Computed values

Q: What does MACE-MPA-0 (machine-learned potential) give for tetragonal CuAg2Mo2 (I4mm) (under uniaxial strain of +1.6% in the [001] direction)?
A: The volume per atom is 15.8 Å³ per atom.

Q: What does CHGNet 0.3.0 (machine-learned potential) give for cubic CoMn2Ge (F-43m)?
A: The volume per atom is 11.8 Å³ per atom.

Task: estimate the HSE03 result for orthorhombic Mo2Cr2ZrHf (Imm2).
Answer: volume per atom 16.3 Å³ per atom

Q: What does rVV10 give for hexagonal germanium ditelluride (P63mc)?
A: The volume per atom is 29.4 Å³ per atom.

Q: What does DFT-HSE06 give for rhombohedral GaCdPdBa (R3m)?
A: The volume per atom is 26.9 Å³ per atom.

Q: What does SevenNet-0 (machine-learned potential) give for rhombohedral Al7P4Sb3 (R3m)?
A: The volume per atom is 24.2 Å³ per atom.

Q: What does r2SCAN+D4 give for orthorhombic CdMgTe2 (Pmc21)?
A: The volume per atom is 34.1 Å³ per atom.

Task: estimate the DFT-PBEsol result for rhombohedral Ga3InAs2Sb2 (R3m) (biaxially strained by -3% in the (11-20) plane).
Answer: volume per atom 26.0 Å³ per atom